{"compound": "Sc3As2Se", "space_group": "Immm, #71", "method": "r²SCAN", "volumetric mass density [g/cm^3]": 4.92, "energy relative to the most stable decomposition products [meV/atom]": -3, "cohesive energy (E_coh) [eV per atom]": 5.12, "density of states at the Fermi level [per eV per atom]": 0.30}